Within PBEsol0+SOC, Ba4SbI2Cl3 [Cm] (remark: doubtful: the cell and its end members may not have kept one structure) is found to have a mixing energy relative to Ba4SbI5 and Ba4SbCl5 in the C2/m structure of 21.75 meV per atom.